Calculated properties

Calculations on Y5Tl3 (P63/mcm) with r2SCAN yield a shortest Y–Tl bond length of 3.15 angstrom.
Calculations on ZnInAlTe4 (I-4) with r2SCAN+rVV10 yield a shortest Al–Te bond length of 2.64 angstrom, a shortest Zn–Te bond length of 2.66 angstrom and a shortest In–Te bond length of 2.80 angstrom.
With r2SCAN+rVV10, we obtain for Au3SbTe (R3m) a shortest Au–Sb bond length of 2.55 angstrom and a shortest Au–Te bond length of 2.60 angstrom.
Calculations on Re2Co21B6 (Fm-3m) with r2SCAN yield a shortest Co–B bond length of 2.06 angstrom, a dNN(Co–Co) of 2.32 angstrom and a shortest Re–Co bond length of 2.36 angstrom.